crystal  symmetry  system  method  electronic density of states near the Fermi level (within about 0.4 eV) [states/eV per atom]
HfZr2CN2  No. 164  -  PBE  0.286
BaNaP6  No. 8  -  r2SCAN  0.194
NbMoN2  No. 25  C replacing N (next to 2 Mo and 4 Nb), 25% C substitution  LDA  0.247
MoRu3  No. 194  -  PBEsol  0.924